Computed values

[r²SCAN+rVV10] bilayer of GaSe-type GaInS2 (S-In-Ga-S from the bottom) on PtSe2 sliding from AbC AbbA to AbC BccB stacking, sites lettered from the bottom, anions in capitals, strained to a common lattice (remark: not checked against measurements): interlayer binding energy (in AbC BccB stacking) = 16.65 meV/Å², activation energy for interlayer sliding from AbC BccB stacking = 17.22 meV per unit cell, sliding barrier per area (out of AbC BccB stacking) = 1.454 meV/Å², ΔEs per unit cell, starting from AbC AbbA stacking = 13.76 meV per unit cell
[r²SCAN-D4/SMD//B3LYP-D4] the aqueous cleavage of the Si-O bond of Si(OH)3-OB(OH)2 (a cluster model of borosilicate glass) by two HF, 3 further explicit waters, etchant at 1 mol/L, its parts already together, associative path (remark: this method missed its lab check; in ωB97M-V/SMD it lies below a neighboring minimum, so is no barrier from that side): Gibbs free energy of the second transition state (H transfer) relative to the separated reactants at 25 °C = 21.1 kJ mol⁻¹
[rev-vdW-DF2] reaction AlCpCl* → Al(Cp)* + Cl* on Al-terminated NiAl(100) (remark: this method puts whole depositions too far uphill; an adsorbate's ring lies on the surface, and has nearly left its metal): reaction energy at infinite separation of the adsorbed species = -0.12 eV
[PBEsol ΔSCF on r²SCAN+rVV10 geometries] clean Pt(111) surface, Cl atom (bonded to 3 Pt of the surface) of the adsorbed product of the step SiCl4 → SiCl3* + Cl*, coverage 0.94 per nm² (remark: its lab check passed, but had no case like this; the program warned about the relaxation's electronic state; the product may have lower forms): Cl 2p3/2 core-level binding energy relative to EF (calibrated against one experimental peak) = 198.57 eV
[B3LYP-D4/C-PCM] second intermediate in the aqueous cleavage of the Si-N bond of Si(NH2)(OH)2-NH2 (a cluster model of silicon nitride) by HF with H3PO4, 3 further explicit waters, etchant at 1 mol/L, its parts already together, associative path; at this point: adduct: d(Si–N) for the bond to the leaving group = 1.949 angstrom, interatomic distance between Si and F in the new bond = 1.705 angstrom, angle between the newly bound group and the leaving group at the reaction center = 88 deg
[optB88-vdW on rev-vdW-DF2 geometries] bare Ti(0001) surface, ordered monolayer of the thiol C6H6S (R-SH → RS* + ½ H2, R = phenyl), 4.49 molecules per nm², 2 per cell (remark: not checked against measurements; r2SCAN+rVV10's magnetism here may be an artefact; a ring has leant over, and binds through its carbons; without spin, though the layer may be magnetic): ΔE_rxn per molecule (vs uncoated surface + gas, negative if favourable) = -3.66 eV
[r²SCAN] InP [F-43m], P vacancy at the P core of the 90° Shockley partial, Burgers vector 1/6⟨112⟩, line along ⟨110⟩, glide plane (111), core structure: glide set, with the double-period reconstruction, one defect per 16.7 Å of line (remark: this method missed its lab check in Si; includes the potential of a charged line, which depends on the cell; a neighbour fills the vacancy at the core or in the bulk): dislocation binding energy with the Fermi level at the middle of the band gap, positive if attractive, defect charge +1 in the bulk and -1 at the dislocation core = 1.60 eV, binding energy to the dislocation in charge state -1 (positive = attractive) = 2.08 eV
[rev-vdW-DF2] hydroxylated monoclinic HfO2(-111) slab carrying 2.3 bridging and 2.3 terminal OH groups per square nanometer, band of the rock of CH3 bonded to Al (mixed with the rock of CH3 bonded to Al and Hf; 2 modes per cell) at the reacting site after the step O-H* + AlMe3 → O-AlMe2* + CH4, 1.3 nm² cell (remark: not checked against measurements; the product may have lower forms): IR intensity per cell with the field normal to the surface = 25 km/mol
[GGA-PBEsol] trimethylsilylated α-cristobalite SiO2(101) (2.4 OSiMe3/nm², 2.4 OH/nm²), band of the antisymmetric C-H stretch of CH3 bonded to Si (6 modes per cell) at the reacting site before the step O-H* + HfCl4 → O-HfCl3* + HCl, 1.6 nm² cell (remark: not checked against measurements; one of several forms of this termination): IR intensity per cell with the field normal to the surface = 4.3 km/mol
[harmonic transition-state theory on RPBE//rev-vdW-DF2] H2O2* → OOH* + H* on Ir(111) already carrying 7.8 × 10¹⁴ Cl adatoms/cm², 1.03 nm² cell (remark: the layer rearranges into a higher form than its reference, and a lower one may exist; the search may have missed a lower arrangement of the layer; may be too fast, as any rise to the separated fragments isn't counted; a reactant or product has no intact minimum; the reactant is unbound in this method, so this means little): base-10 logarithm of the forward reaction rate constant in s⁻¹ at 200 °C = 3.1, base-10 logarithm of the forward reaction rate constant in s⁻¹ at 300 °C = 4.9, base-10 logarithm of the forward reaction rate constant in s⁻¹ at 400 °C = 6.1
[r²SCAN] aluminum segregated at the Rh(111)∥TiN(001) coincidence interface, one solute atom per 1.00 nm², matched at 16:11 surface cells, rotated by 4.3°, TiN strained by 2.4% and -0.8% (remark: this method missed its lab check; an idealized interface, with no sites tried inside the TiN; the host has moments that may be an artifact): Rice-Wang change in work of separation per solute atom, solute on the Rh fracture surface (negative if embrittling) = -0.13 eV, segregation-induced change in ideal work of fracture per unit area, solute ending up on the Rh fracture surface = -0.02 J/m2
[HISS] interstitial O near the interfaces of the ZrO2/SiO2 stack on Si(001), 1.5 Å into the amorphous SiO2 from interface 3, the second interface of SiO2 with ZrO2, bonded to 1 O + 1 Si at charge 0, bonded to 2 Si at charge -2 (remark: one site in one model; not converged with the cell's size; the same calculation in HSE06 missed its lab check): effective correlation energy U for defect charge q = -1 = -1.30 eV
[DD-PBE0 on HSE06 geometries] corundum (alumina), gallium–carbon defect pair (GaAl–CO), charge +3, spin 1/2, about C1 symmetry, nucleus: O with 1 C at 1.42 Å and 3 Al at 1.95 to 2.08 Å, 1.42 Å from the atom with the most spin: ¹⁷O A_iso = -10.7 MHz, ¹⁷O dipolar hyperfine coupling T (A∥ = a_iso + 2T) = -14.1 MHz, ¹⁷O nuclear quadrupole coupling e²Qq/h = -7.88 MHz, N↑ − N↓ in the atom's Voronoi cell = 0.072 electrons
[HSE] hexagonal lanthanum oxide [No. 164], oxygen–zirconium defect pair (O_{i}–Zr_{La}), charge 0, spin 1/2, about Cs symmetry, nucleus: La with 7 O at 2.37 to 2.72 Å, 2.42 Å from the atom with the most spin (remark: this charge is never the stable one; the isotropic part lacks core polarization): smallest-magnitude principal value of the ¹³⁹La hyperfine tensor = 40.4 MHz, ¹³⁹La A-tensor principal component (intermediate in magnitude) = 40.7 MHz, ¹³⁹La A-tensor principal component (largest in magnitude) = 104 MHz
[LAK on r²SCAN geometries] amorphous oxide with a metal composition of In:Ga:Zn = 1:4:1, Ga atom (bonded to 4 O at 1.81 to 1.89 Å), defect-free, quenched sample 4 (remark: such values missed their lab check; a learned potential made the glass): ⁷¹Ga quadrupole coupling C_Q (eQV_zz/h) = 18.2 MHz
[GGA-PBEsol] Mo on the Ti sublattice at the (113) twin in C54 TiSi2, 1.4 solute atoms per nm², with a the shortest axis and c the longest (remark: not checked against measurements; the solute's site lies off the boundary plane): E_seg (best site, relative to the matching site in bulk TiSi2, negative if bound) = 0.00 eV
[RPBE + harmonic transition-state theory on rescaled r²SCAN geometries and vibrations] tungsten mononitride [No. 221], carbon diffusing interstitially, on the way C takes a site of N and pushes that atom out (remark: not checked against measurements; a lower path may have been missed; reaching this path from the most stable site may cost more): log10 of the diffusion coefficient in m²/s at 100 °C = -75.8, log10 of the diffusion coefficient in m²/s at 400 °C = -44.3, log10 of the diffusion coefficient in m²/s at 800 °C = -29.6, activation energy for diffusion from the Arrhenius slope at 400 °C = 5.23 eV, log10 of the diffusion pre-exponential factor D0 (m²/s) at 400 °C = -5.1
[harmonic transition-state theory on r²SCAN+rVV10//rev-vdW-DF2] the reaction CH3OH* → CH3* + OH* on Ru(10-15) precovered with 5.9 C2H5 per nm², 1.35 nm² cell (remark: the same calculation in rev-vdW-DF2 missed its lab check on clean surfaces' barriers; the layer has a lower arrangement that the search missed; the search may have missed a lower arrangement of the layer): base-10 logarithm of the forward reaction rate constant in s⁻¹ at 200 °C = -2.8, base-10 logarithm of the forward reaction rate constant in s⁻¹ at 300 °C = -0.1, base-10 logarithm of the forward reaction rate constant in s⁻¹ at 400 °C = 1.9, common logarithm of the reaction probability per surface collision from the gas phase at 300 °C, layer blocking not included = -11.0
[r²SCAN] HfO2:(Sr,W) in the polar Pca2₁ phase, on 3.12% and 3.12% of cation sites respectively, stress-free, one quasi-random Hf30SrWO64 cell, single domain, axis 1 the long one and 3 along the polarization as counted from fluorite (remark: not checked against measurements): elastic constant C44 = 91 GPa, elastic constant C55 = 83 GPa, elastic constant C66 = 126 GPa
[HSE] beta-gallium oxide, vacancy–aluminum defect pair (VO–AlGa), on the O site with 3 Ga neighbours at a mean 1.91 Å and the Ga site with 6 O neighbours at a mean 2.00 Å, net spin 0 μB at charge +2 and 1 μB at charge +1, in a metastable form at charge +2 (remark: one charge is never the lowest (negative U); the pair isn't bound at some charges; one vibration describes it poorly; the host also self-traps holes; from an extrapolated curve; such barriers missed their lab check, and real ones can be far lower): Marcus hole-capture barrier, q = +1 = 0.13 eV
[rev-vdW-DF2//r²SCAN+rVV10] hydrogen-passivated Si0.5Ge0.5(100)-2×1 surface with a single H bonded to every dimer atom, etch step (*Ge)(*Si)Ge(OH)2 + H2O(g) + H2O(g) → (*Ge)Ge(OH)3 + *SiH + H2O(g) (H2O breaking the Ge-Si back bond, with a second H2O as the proton's relay; once the site has reacted with 1 H2O), at the Ge that starts bonded to O at 1.79, O at 1.80, Si at 2.40 and Ge at 2.44 Å, whose 2.40 Å bond breaks, 1.22 nm² cell (remark: r2SCAN+rVV10 missed its lab check on barriers; a lower path may exist; one random arrangement of the alloy): E(TS) − E(adsorbed reactants) = 2.19 eV, ΔE‡ measured from the separated reactants = 1.19 eV, reverse barrier from the adsorbed products = 1.38 eV
[r²SCAN] Al1 N2 Ti1 [No. 141], boron diffusing interstitially, on the way B takes a site of N and pushes that atom out, at the highest saddle for diffusion within the (001) plane, B next to 1 N: minimum B-N distance = 1.36 angstrom, distance from B to the nearest ideal N lattice site = 0.93 angstrom, site-to-site distance d for the B jump = 0.98 angstrom
[RPBE on rescaled r²SCAN geometries] W2N [I41/amd], free-standing 1.18 nm thick (001) film, 18 atomic layers, both faces W-terminated and cut 0.14 Å above the next N layer, 300 K, current along the more conductive in-plane <100> axis (remark: not checked against measurements): ballistic-limit G/W = 12.1 G₀/nm, ballistic conductance per unit area = 0.786 ×10¹⁵ S/m², specific ballistic conductance (G/A) divided by its bulk value = 0.890, conductivity ratio σ/σ_bulk assuming equal, constant relaxation times = 0.732
[LAK on r²SCAN geometries] amorphous oxide of Ga and Zn in the atomic ratio 1:5, O atom (bonded to 1 Ga and 3 Zn; to 1 Ga and 2 Zn without the defect; 3.11 Å from the defect) at interstitial H (charge -1; as a hydroxyl; nearest metals Zn at 2.3 Å, Zn at 2.4 Å, Zn at 2.6 Å, Ga at 2.6 Å and Zn at 2.6 Å) (remark: such values missed their lab check; a learned potential made the glass; metals trap two of the electrons, and in HSE06 such forms are almost never as stable as charge +1; includes a lasting rearrangement of the glass): ¹⁷O quadrupolar coupling constant C_Q = -1.94 MHz